| crystal | space group | theory | bulk elastic modulus [GPa] |
|---|---|---|---|
| Ba2Cd(HPO4)2(H2PO4)2 | P2_1/c, #14 | DFT (r2SCAN) | 60 |
| MgFe2O5 | Cmcm, #63 | r²SCAN+U | 136 |
| Mg2Cd3TeS4 | I-4m2 | r²SCAN+rVV10 | 57 |
| ZrTi2PdN | P4/mmm, #123 | DFT (r2SCAN) | 184 |
| CsSb2F7 | C2/c | DFT (r2SCAN) | 18 |
| MgTaNbO6 | P-31c | DFT (r2SCAN) | 137 |
| Sc2NiGa8 | P4/mmm, #123 | DFT (r2SCAN) | 93 |
| Ca6PN2 | C2/m, #12 | DFT (r2SCAN) | 47 |
| double perovskite Sr2CoUO6 | - | r²SCAN+U | 127 |
| TaRuB | Pmma, #51 | DFT (r2SCAN) | 308 |
| Y3PdTe2 | C2/m, #12 | r²SCAN+rVV10 | 62 |
| NiCu | I4_1/amd, #141 | DFT (r2SCAN) | 188 |